{"compound": "LiAs", "space_group": "P212121", "method": "r2SCAN, of the electrons alone, at long wavelengths", "refractive index": 3.284, "birefringence": 0.224}